[DFT-r2SCAN] amorphous oxide with a metal composition of In:Ga:Zn = 2:3:1, O atom (bonded to 2 In and 2 Zn; 2.82 Å from the defect) at an O vacancy (charge 0; the missing O was bonded to 2 Ga and 1 Zn; nearest metals Ga at 1.5 Å, Zn at 1.8 Å, In at 2.5 Å, Ga at 3.0 Å and Zn at 3.2 Å) (remark: not checked against measurements; a learned potential made the glass; with the core hole its sign may differ): O 1s XPS binding energy shift (initial-state approximation) referenced to the mean of all O sites in the defect-free film = -0.32 eV, defect-induced initial-state shift in the O 1s binding energy of the same atom = 0.06 eV